Y3ScO6 (R-3), compare: mixture; BEEF-vdW against the same mixture relaxed again; energy in BEEF-vdW above the mixture of its competing phases -3 meV per atom
Be1 Te2 Zn1 (I-42d, No. 122), compare: mixture; BEEF-vdW against the same mixture relaxed again; energy in BEEF-vdW above the mixture of its competing phases 10 meV per atom
B4 C3 V3 W2 (P-6m2, No. 187), compare: mixture; BEEF-vdW against the same mixture relaxed again; energy in BEEF-vdW above the mixture of its competing phases 64 meV per atom
Ag1 As1 Cu2 O4 (C2/c, No. 15), compare: mixture; BEEF-vdW against the same mixture relaxed again (remark: relaxed again to an a axis 11% longer than its try's); energy in BEEF-vdW above the mixture of its competing phases -18 meV per atom
YMgFe2 (Pmma), compare: mixture; BEEF-vdW against the same mixture relaxed again; energy in BEEF-vdW above the mixture of its competing phases -3 meV per atom
Ni1 Ti1 W2 (P4/nmm, No. 129), compare: mixture; BEEF-vdW against the same mixture relaxed again; energy in BEEF-vdW above the mixture of its competing phases 29 meV per atom
O4 Pb1 Ti1 (P2/c, No. 13), compare: mixture; BEEF-vdW against the same mixture relaxed again; energy in BEEF-vdW above the mixture of its competing phases 10 meV per atom
Nb2 Sb1 Ti3 (P-3c1, No. 165), compare: mixture; BEEF-vdW against the same mixture relaxed again; energy in BEEF-vdW above the mixture of its competing phases -9 meV per atom
H6 Li1 Pt2 (Fm-3m, No. 225), compare: mixture; BEEF-vdW against the same mixture; energy in BEEF-vdW above the mixture of its competing phases 76 meV per atom
Ga2 Hf2 Nb1 Ti1 (P-4m2, No. 115), compare: mixture; BEEF-vdW against the same mixture relaxed again; energy in BEEF-vdW above the mixture of its competing phases 38 meV per atom